We ran derived from r2SCAN and from AFQMC on cohesion (with the RPA's size correction) on Na2Ti2O5 (space group C2/m) and found that its volume-normalised AFQMC cohesive energy is 0.4141 eV/Å³.
When Ag2GaBS4 (space group I-4) is calculated with derived from r2SCAN and from AFQMC on cohesion (with the RPA's size correction), the volume-normalised AFQMC cohesive energy is 0.2054 eV/Å³.
When Na2HgGeSe4 (space group I-42m) is calculated with derived from r2SCAN and from AFQMC on cohesion (with the RPA's size correction), the volume-normalised AFQMC cohesive energy is 0.1162 eV/Å³.
When monoclinic magnesium tungsten oxide is calculated with derived from r2SCAN and from AFQMC on cohesion (with the RPA's size correction), the volume-normalised AFQMC cohesive energy is 0.563 eV/Å³.